Computed values

formula & case & theory & remark & result \\
\hline
alpha-quartz silicon(IV) oxide & hydrogen–oxygen defect pair (H$_\text{i}$–O$_\text{i}$), spin magnetic moments of 0 and 1 μB in charge states +1 and 0, respectively, metastable in charge state 0 & r²SCAN & a lower electronic state was found; one vibration describes it poorly; such values missed their lab check & Huang Rhys factor (charge +1, from the geometry of charge 0) 49; effective phonon energy (charge +1, along the +1/0 configuration coordinate) 42 meV; Huang Rhys factor (charge 0, from the geometry of charge +1) 120; effective phonon energy (charge 0, along the +1/0 configuration coordinate) 37 meV \\
β-trisilicon tetranitride & carbon–hydrogen defect pair (C$_\text{Si}$–H$_\text{i}$), overall spin moment 0 μB when the defect charge is +1, 1 μB when it is 0 & DD-r²SCAN & one charge is never the lowest (negative U); one vibration describes it poorly; such values missed their lab check & Huang Rhys factor (charge +1, from the geometry of charge 0) 11; effective phonon energy (charge +1, along the +1/0 configuration coordinate) 120 meV; Huang Rhys factor (charge 0, from the geometry of charge +1) 8.8; effective phonon energy (charge 0, along the +1/0 configuration coordinate) 121 meV; emission width at 0 K (electron capture at charge +1) 0.53 eV; emission width at 0 K (hole capture at charge 0) 0.65 eV \\
monoclinic hafnium dioxide & strontium replacing hafnium (Sr$_\text{Hf}$), spin magnetic moments of 0 and 1 μB in charge states 0 and -1, respectively, metastable in charge state -1 & DD-r²SCAN & one charge is never the lowest (negative U); one vibration describes it poorly; from an extrapolated curve; such values missed their lab check & Huang Rhys factor (charge 0, from the geometry of charge -1) 39 \\
c-elemental silicon & gold–hydrogen defect pair (Au$_\text{Si}$–H$_\text{i}$), overall spin moment 2 μB when the defect charge is 0, 1 μB when it is -1 & HISS & the spin is unsure; one vibration describes it poorly; such values missed their lab check & Huang Rhys factor (charge 0, from the geometry of charge -1) 9.3; effective phonon energy (charge 0, along the 0/-1 configuration coordinate) 25 meV; Huang Rhys factor (charge -1, from the geometry of charge 0) 12; effective phonon energy (charge -1, along the 0/-1 configuration coordinate) 17 meV; emission width at 0 K (electron capture at charge 0) 0.06 eV; emission width at 0 K (hole capture at charge -1) 0.08 eV \\
4H-carborundum & hydrogen interstitial defect (H$_\text{i}$), overall spin moment 0 μB when the defect charge is +1, 1 μB when it is 0 & DD-r²SCAN & one charge is never the lowest (negative U); one vibration describes it poorly; such values missed their lab check & Huang Rhys factor (charge +1, from the geometry of charge 0) 17; effective phonon energy (charge +1, along the +1/0 configuration coordinate) 153 meV; effective phonon energy (charge 0, along the +1/0 configuration coordinate) 73 meV \\